First-principles data

In the lab, Ni1 Te1 (P63/mmc) shows a bulk modulus of 103 GPa.
Q: What does r2SCAN+rVV10 give for Ni1 Te1 [P42/m]?
A: The bulk elastic modulus is 85 GPa.

Task: estimate the r2SCAN meta-GGA result for the (3-1-21) facet of Cd2 O4 Si1 [R-3] (remark: perhaps lowered by a distortion).
Answer: E_surf 0.98 J/m2

Task: estimate the r2SCAN meta-GGA result for a neutral cadmium vacancy defect in CdGeO3 ilmenite.
Answer: change in total cell magnetization due to one vacancy 0.00 μB

Q: What does r2SCAN meta-GGA give for Rb24Pb7BiF48 [P1]?
A: The average volume per atom is 20.2 Å³ per atom.